amorphous Ta$_{2}$O$_{5}$ with 4.7 OH/nm², reaction [C5H7O2]* + MoCl5 → Cl* + [C5H7O2]MoCl4* at a full inhibitor layer of acetylacetone (enol) (bound by Hacac + OH* → C5H7O2* + H2O; 3.1 per nm²), 1.27 nm² supercell, gas pressure 10 Pa; transition-state theory on r2SCAN+rVV10 (remark: not checked against measurements; a higher saddle may lie on the way; an unconfirmed saddle; in the adsorbed product the ligand only bridges to the surface; one patch of a glass that a learned potential made; the product can fall back, so it assumes a further step that takes 1 s; the slab has a lower form; with estimated vibrations); log10 of the net rate per site in s⁻¹, ignoring competing reactions (250 °C): -8.7; log10 of the net rate per site in s⁻¹, ignoring competing reactions (400 °C): -9.7; log10 of the net rate per site in s⁻¹, ignoring competing reactions (550 °C): -10.3
GaAs (space group F-43m), sheared along [11-2] on the (111) plane with hydrostatic pressure held at 8 GPa, remaining stresses relaxed, stress and strain referenced to the hydrostatically compressed crystal; DFT (r2SCAN); strain normal to the plane (at 21% shear strain): -0.1 %; strain normal to the plane (at 24.5% shear strain): -0.3 %; strain normal to the plane (at 28% shear strain): -0.6 %; strain normal to the plane (at 31.5% shear strain): -1.0 %; strain normal to the plane (at 35% shear strain): -1.4 %
P42/nmc tetragonal ZrO$_{2}$:(La,H), La on 6.25% of cation sites, H on 3.12% of anion sites, 0 GPa, Zr$_{30}$La$_{2}$O$_{62}$H$_{2}$ quasirandom supercell, single configuration; r2SCAN+rVV10; effective coordination number of La: 7.8; mean bond length of La: 2.406 Å; effective coordination number of Zr: 6.6; mean bond length of Zr: 2.150 Å; effective coordination number of O: 3.3; mean bond length of O: 2.161 Å
pristine Ru(0001), surface Ru atom (bonded to 9 Ru, and to 2 C and Ru of the adsorbate; level with the adsorbate-free surface's top heavy atom) beside the adsorbed product of the step Ru(dmbd)(CO)3 → Ru(dmbd)(CO)2* + CO* (dmbd = 2,3-dimethylbutadiene), at a coverage of 0.99/nm²; RPBE ΔSCF on r2SCAN+rVV10 geometries (remark: its lab check passed, but had no case like this; the product may have lower forms); core-level Ru 3d5/2 binding energy (from the Fermi level, calibrated to one measured line): 279.82 eV; core-level Ru 3d5/2 binding-energy shift (relative to the substrate's own line): -0.18 eV
the gas-phase reaction MgCp(NHtBu) → MgCp + NHtBu; a collision-limit estimate on ωB97M-V//PBE0-D3(BJ) (remark: not checked against measurements); log10 of an upper bound on the high-pressure rate constant in s⁻¹ (200 °C): -18.0; log10 of an upper bound on the high-pressure rate constant in s⁻¹ (300 °C): -11.5; log10 of an upper bound on the high-pressure rate constant in s⁻¹ (400 °C): -7.0
gas-phase reaction Ti(nBu)(NMe2)3 → TiH(NMe2)3 + C4H8, C4H8: 1-butene; r2SCAN-D4//PBE0-D3(BJ) (remark: not checked against measurements); reaction enthalpy at 298 K: 116.9 kJ/mol
CH$_{3}$C(O)CHCHCHCH* + O* → CH$_{2}$C(O)CHCHCHCH* + OH* on Ir(211); harmonic transition-state theory on rev-vdW-DF2 (remark: this method missed its lab check on barriers; the barrier may be too low, as DFT didn't follow the whole path); log10 of the forward rate constant in s⁻¹ (200 °C, per site at unit coverages): 0.5; log10 of the forward rate constant in s⁻¹ (300 °C, per site at unit coverages): 2.6; log10 of the forward rate constant in s⁻¹ (400 °C, per site at unit coverages): 4.0; log10 of the backward rate constant in s⁻¹ (300 °C, per site at unit coverages): -0.2
gas-phase reaction [Y(NMe2)3]2 → 2 Y(NMe2)3; a collision-limit estimate on ωB97M(2)//PBE0-D3(BJ) (remark: not checked against measurements); log10 of an upper bound on the high-pressure rate constant in s⁻¹ (200 °C): -8.1; log10 of an upper bound on the high-pressure rate constant in s⁻¹ (300 °C): -3.3; log10 of an upper bound on the high-pressure rate constant in s⁻¹ (400 °C): 0.1
Na$_{2}$PdH$_{2}$ (space group I4/mmm), r²SCAN geometry; DFT (r2SCAN); product ρλ of resistivity and mean free path (constant mean free path, along a): 58.0 ×10⁻¹⁶ Ω m²; product ρλ of resistivity and mean free path (constant mean free path, along c): 654 ×10⁻¹⁶ Ω m²; product ρλ of resistivity and mean free path (constant mean free path, from the conductivity's mean over directions): 83.2 ×10⁻¹⁶ Ω m²
first transition state in the aqueous cleavage of the Ga-O bond of Ga(OH)2(H2O)-OSn(OH)3 (a cluster model of an oxide of In, Ga, Zn or Sn, such as IGZO or ITO) by HF with H3O⁺, 3 further explicit waters, etchant at 1 mol/L, its parts already together, a path on which the metal first binds the new group; at this point: Ga-F forms and H transfer; ωB97M-V/SMD//B3LYP-D4; Ga-O Wiberg bond order (bond to the leaving group): 0.52; intrinsic atomic orbital charge on the central Ga: 1.42 e; intrinsic atomic orbital charge on the leaving O: -0.82 e; Ga-F Wiberg bond order (forming bond): 0.11
Al$_{2}$O$_{3}$(0001) (α phase, clean surface), ordered monolayer of the phosphonic acid C6H7O3P (R-PO(OH)2 → RPO3H* + H*, R = phenyl, H* on a surface anion), surface density 2.56 molecules per nm², 1 in each cell; BEEF-vdW on rev-vdW-DF2 geometries (remark: this kind of calculation missed its lab check; such changes were mostly too negative; protons moved, so the layer isn't quite the equation's product; includes a rearrangement of the surface); change in work function on coating (the step in the vacuum level, with no band bending): -0.46 eV
CHC(CH)N adsorbed on the Si-terminated CoSi$_{2}$(111) surface precovered with 16.1 Si atoms/nm², 1.12 nm² surface supercell; rev-vdW-DF2; shortest bond from adsorbate C to surface Si: 1.85 Å; shortest bond from adsorbate N to surface Si: 1.72 Å; C-H bond length within the adsorbate: 1.09 Å; longest C-C bond length within the adsorbate: 1.42 Å; C-N bond length within the adsorbate: 1.43 Å
Pd5InSe (space group P4/mmm), r2SCAN structure; r2SCAN + SOC + Boltzmann transport with a constant mean free path (remark: the same calculation in r2SCAN missed its lab check); ordinary weak-field Hall coefficient at 295 K (negative if electron-like) (field along a): -5.57 ×10⁻¹⁰ m³/C; ordinary weak-field Hall coefficient at 295 K (negative if electron-like) (field along c): -4.51 ×10⁻¹⁰ m³/C; ordinary weak-field Hall coefficient at 295 K (negative if electron-like) (averaged over directions): -5.22 ×10⁻¹⁰ m³/C
amorphous SiOCN with 11% H (modelled as Si40O40N18C10H14), reaction Si-O + H2O → Si-OH + H-O of one molecule with one Si-O bond, at one 1.63 Å bond picked as typical, with the attacked Si bonded to 2 O, 1 N and 1 C, and the leaving O to 2 Si at an angle of 126° to the bond, at the transition state; r2SCAN+rVV10 (remark: the glass is a bond-switching model; the attacked bond doesn't fully break); Bader charge of the attacked Si: 3.08 e; Bader charge of the leaving O: -1.57 e; Bader charge of the molecule's O: -1.38 e; Bader charge of the transferred H: 0.66 e
organosilicate glass (SiCOH) in porous form (methyl:Si = 2:3, cell formula Si$_{27}$C$_{18}$O$_{45}$H$_{54}$), reaction Si-O + H2 → Si-H + H-O of one molecule with one Si-O bond, one bond selected for low TS and product energies, r = 1.64 Å, CN(attacked Si) = 3 O + 1 C, CN(leaving O) = 2 Si, angle at the leaving atom 128°; r2SCAN on r2SCAN+rVV10 geometries (remark: barely checked against measurements; the glass is a bond-switching model; probably about 0.2 eV too low, to judge by coupled cluster on molecules); transition-state energy (relative to the free gas and the empty glass): 2.57 eV; activation barrier (from the molecule's lowest state beside the bond): 2.44 eV
TiN (space group Fm-3m), randomly placed O atoms on N sites, 12.0 per 100 lattice sites, or 24% of the N sites; DFT-PBEsol; density: 5.50 g/cm³; volume change from the perfect crystal with as many sites (uncertain by 0.5 points or more): 0.9 %
the reaction cyclo[CCH2CH2CH(O)CHCH2CH2CH]* + O* → cyclo[CCH(O)CH2CH2CCHCH2CH2]* + OH* on Rh(211); harmonic transition-state theory on optB88-vdW//rev-vdW-DF2 (remark: the same calculation in rev-vdW-DF2 missed its lab check on barriers); log10 of the forward rate constant in s⁻¹ (200 °C, per site at unit coverages): -3.1; log10 of the forward rate constant in s⁻¹ (300 °C, per site at unit coverages): -0.2; log10 of the forward rate constant in s⁻¹ (400 °C, per site at unit coverages): 1.8; log10 of the backward rate constant in s⁻¹ (300 °C, per site at unit coverages): -3.0
[Ru(H$_{2}$O)$_{6}$]³⁺(aq) + C$_{4}$H$_{4}$O$_{5}$²⁻(aq) ⇌ [Ru(C$_{4}$H$_{4}$O$_{5}$)(H$_{2}$O)$_{4}$]⁺(aq) + 2 H$_{2}$O, ligand, in any protonation state: L-malate; ωB97M-V/C-PCM//B3LYP-D4 with no outer waters (remark: the same calculation in ωB97M-V/SMD missed its lab check); log10 of the binding constant at 25 °C: 44.4
the gas-phase reaction NbH3Cp2 → NbH2(cyclo[CCHCHCHCH])Cp + H2; CCSD(T)//PBE0-D3(BJ) (remark: not checked against measurements); reaction enthalpy at 298 K: 246.7 kJ/mol
OH-terminated α-cristobalite SiO$_{2}$(101), 4.9 single SiOH/nm², reaction O-HfBr3* + H2O → O-HfBr2(OH)* + HBr (co-reactant's ligand exchange; following O-H* + HfBr4 → O-HfBr3* + HBr; the grafted Hf is bonded to one O and one OH of the surface), surface cell area 1.63 nm²; RPBE//r2SCAN+rVV10 (remark: not checked against measurements); adsorption energy before reaction (negative if bound): -0.51 eV; reaction energy (from the separated reactants to the separated products): 0.07 eV; reaction energy (from the separated reactants to the adsorbed products, before desorption): 0.36 eV; desorption energy of the gaseous product: -0.28 eV
the gas-phase dissociative ionization e⁻ + SiH3Me → SiH3 + CH3⁺ + 2 e⁻; B2GP-PLYP-D3(BJ)//ωB97X-D3(BJ) (remark: not checked against measurements); thermochemical threshold energy at 0 K: 13.45 eV
elementary step AlH(CH$_{3}$)$_{2}$* + CoCl$_{2}$* → AlH(CH$_{3}$)$_{2}$Cl* + CoCl* on Al/Co-terminated CoAl(110); optB88-vdW//rev-vdW-DF2 (remark: the same calculation in rev-vdW-DF2 missed its lab check; the program warned about an electronic state; close to its periodic image, so may depend on the cell's size; only an estimate, as no saddle converged; further bonds break past the saddle); activation barrier from the separately adsorbed reactants: 0.19 eV
w-Al$_{0.67}$Sc$_{0.33}$N:Ga with Ga at 8.33% of cation sites, (0001) film, -3% biaxial strain, one Al$_{28}$Sc$_{16}$Ga$_{4}$N$_{48}$ SQS; DFT (LDA) (remark: the same calculation in r2SCAN+rVV10 missed its lab check); electromechanical coupling kt²: 7.9 %
the gas-phase oxygen transfer MoO2F2 + CO → MoOF2 + CO2; ωB97X-D3(BJ); reaction entropy at 298 K and 1 bar: 16.6 J/(mol K); zero-point contribution to the reaction enthalpy: 5.0 kJ/mol